Ti2V2Mn3Co [R-3m], (0001) surface / DFT-r2SCAN / surface energy σ 2.46 J m⁻²
orthorhombic Al2 Sr1 Te4 (2 1 1) surface [Fddd] / r²SCAN+rVV10 / surface energy σ 0.45 J m⁻²